Calculated properties

| crystal | space group | theory | result |
|---|---|---|---|
| CdAg5Ca | I-4m2 | PBEsol | modulus of rigidity 26 GPa; modulus of elasticity in tension 70 GPa |
| TiCuO3 | Cc | r²SCAN+U | mass per unit volume 5.14 g/cm^3; E_compound − E_competing phases 76 meV/atom |